crystal, space group, case, method, remark, result
BaB2HfO6, "R-3, #148", -, MACE-MPA-0+D3(BJ) (machine-learned potential), -, elastic stiffness coefficient c44 26.34 GPa; Hill-averaged Poisson ratio 0.312; polycrystalline longitudinal sound velocity 5.328 km/s; S-wave velocity of the polycrystalline material 2.786 km/s; Debye temperature ΘD from the average sound velocity 393.5 K
NbAlF5, Immm, on the lattice of VAlF5, r2SCAN meta-GGA, "doubtful: a missing or small moment may come from starting with too little spin, or none", ⟨dNN⟩ 1.804 angstrom; average distance from the Nb site to its 6 nearest neighbors 2.151 angstrom
W2GeSn3, "Cm, #8", [010]–[001] shear strain: +6.75%, rev-vdW-DF2, -, electronic DOS in a window of about ±0.2 eV centered on the Fermi energy 0.301 states/eV per atom
MgGeAs2, "I-42d, #122", ε_biax = +2.4% in the (100) plane, DFT (PBEsol), -, reciprocal of the direction-averaged inverse hole effective mass 0.127 mₑ; strain-induced change in total energy 6.248 meV atom⁻¹; mean biaxial stress (tension positive) 1.672 GPa
W2SSe3, P3m1, -, DFT-LDA, -, average volume per atom 18.9 Å³/atom
GeBiS, C2/m, -, HSE06 hybrid DFT, -, theoretical band gap 0.00 eV
Lu2Si2Se7, C2/m, -, SevenNet-0 (machine-learned potential), -, G_VRH 18.84 GPa; modulus of elasticity (Hill average) 49.48 GPa; Hill-averaged Poisson ratio 0.313; polycrystalline longitudinal sound velocity 3.701 km/s; S-wave velocity of the polycrystalline material 1.931 km/s; Debye temperature ΘD from the average sound velocity 210.2 K
Sr2PdH4, "I4/mmm, #139", -, DFT-LDA, -, theoretical smallest valence-to-conduction band gap at the same k-point 1.166 eV